Q: What does r2SCAN+rVV10 give for MoOCl4 adsorbed on a full inhibitor layer of trimethoxy(propyl)silane (bound by Si(nPr)(OMe)3 → SiC5H13O2* + CH2O* + ½ H2; 2.0 per nm²) on Mo(110) (clean surface) (slab cell with a surface area of 1.54 nm²)?
A: The interatomic distance of the closest molecule–surface molybdenum–molybdenum pair is 2.79 Å, the shortest distance from the molecule's O to the surface's Mo is 2.02 Å, the height of the precursor's Mo relative to the undisturbed layer's topmost non-H atom is -3.3 Å and the net charge of the adsorbed molecule by Bader charge analysis is -2.41 e.